DFT results

WHf3O8 (P1) was studied in DFT (PBE), where its mean density of states in a window of roughly ±0.4 eV centred on E_F equals 0.406 states/eV per atom.
ordered Al4.5In1.5S7 (Pm) was studied in r2SCAN meta-GGA, where its mean density of states in a window of roughly ±0.4 eV centred on E_F equals 0.148 states/eV per atom.
Within r2SCAN meta-GGA, TaPbS2 (P63/mmc) is found to have a mean density of states in a window of roughly ±0.4 eV centred on E_F of 0.305 states/eV per atom.
Substitutional aluminum on the silicon site (Al_Si) in Si4Ge3C (P-43m) (1 in every 16 substituted) was studied in GFN1-xTB (tight binding), where its mean density of states in a window of roughly ±0.4 eV centred on E_F equals 0.253 states/eV per atom.
Within SCAN, Li2PtH2 (I4/mmm) is found to have a mean density of states in a window of roughly ±0.4 eV centred on E_F of 0.095 states/eV per atom.
Pb substituting for Zr in HfZrN2 (P4/mmm) (under +1% of biaxial strain in the (001) plane, 12.5% Pb) was studied in r2SCAN meta-GGA, where its mean density of states in a window of roughly ±0.4 eV centred on E_F equals 0.289 states/eV per atom.
Substitutional antimony on the sulfur site (Sb_S) (site 1 of 4) in ordered NbW0.5Mo0.5S4 (P-6m2) (1 in every 24 substituted) was studied in r2SCAN meta-GGA, where its mean density of states in a window of roughly ±0.4 eV centred on E_F equals 0.355 states/eV per atom.
ordered Sn0.25Si0.5Ge0.25 (P3m1) was studied in DFT (PBEsol) (remark: doubtful), where its mean density of states in a window of roughly ±0.4 eV centred on E_F equals 0.085 states/eV per atom.
Within DFT (PBE), a neutral Co vacancy in Co (Fm-3m) (27-atom cell) is found to have a mean density of states in a window of roughly ±0.4 eV centred on E_F of 1.123 states/eV per atom, a spin polarisation in the vicinity of the Fermi level of -66.24 %, a total magnetic moment per cell of 42.91 μB and a largest atomic spin magnetic moment of 1.700 μB.
Pt4GeSi3 (Pmc21) was studied in DFT (PBEsol), where its mean density of states in a window of roughly ±0.4 eV centred on E_F equals 0.252 states/eV per atom.
NbAl12 (Im-3) was studied in optB88-vdW (remark: doubtful), where its mean density of states in a window of roughly ±0.4 eV centred on E_F equals 0.456 states/eV per atom.
Substitutional aluminum on the zinc site (Al_Zn) in ZnGePAs (R3m) (25% Al doping) was studied in r2SCAN meta-GGA, where its mean density of states in a window of roughly ±0.4 eV centred on E_F equals 0.201 states/eV per atom.
Within vdW-DF2, a neutral gallium vacancy (V_Ga) (next to 6 La and 3 Mg) in GaLaMg (P31m) (27 atoms per supercell) is found to have a mean density of states in a window of roughly ±0.4 eV centred on E_F of 0.663 states/eV per atom.
Within DFT-LDA, Si7C (P-43m) is found to have a mean density of states in a window of roughly ±0.4 eV centred on E_F of 0.076 states/eV per atom.
Substitutional arsenic on the silicon site (As_Si) (site 3 of 3) in Ni4CoSi10 (I4/mmm) (10% As doping) was studied in DFT (PBE), where its mean density of states in a window of roughly ±0.4 eV centred on E_F equals 0.319 states/eV per atom.
Ti4CN (Cmmm) was studied in DFT (PBE), where its mean density of states in a window of roughly ±0.4 eV centred on E_F equals 0.553 states/eV per atom.
RuTiO4 (I41md) was studied in r2SCAN meta-GGA, where its mean density of states in a window of roughly ±0.4 eV centred on E_F equals 0.424 states/eV per atom.
Within r2SCAN+SOC, Sb substituting for Si (6-fold site) in NbReSi (P31m) (1 in 9) is found to have a mean density of states in a window of roughly ±0.4 eV centred on E_F of 0.461 states/eV per atom.
Within DFT (PBE), a neutral molybdenum vacancy (V_Mo) in MoNbB4 (P6/mmm) (24 atoms per supercell) is found to have a mean density of states in a window of roughly ±0.4 eV centred on E_F of 0.322 states/eV per atom.
A neutral Mo vacancy in γ-MoC (P-6m2) (36-atom cell) was studied in r2SCAN+rVV10+SOC, where its mean density of states in a window of roughly ±0.4 eV centred on E_F equals 0.280 states/eV per atom.
alpha-Ti3C2Si was studied in DFT-LDA, where its mean density of states in a window of roughly ±0.4 eV centred on E_F equals 0.297 states/eV per atom.
Within DFT (PBE), substitutional bromine on the selenium site (Br_Se) in a sheet of TiSSe (8.33% Br doping) is found to have a mean density of states in a window of roughly ±0.4 eV centred on E_F of 0.275 states/eV per atom.
A neutral B interstitial in La4Sb3 (I-43d) (28-atom cell) was studied in LAK, where its mean density of states in a window of roughly ±0.4 eV centred on E_F equals 0.742 states/eV per atom.
Within DFT (PBE), Cd2SnSe2Te (P3m1) is found to have a mean density of states in a window of roughly ±0.4 eV centred on E_F of 0.133 states/eV per atom.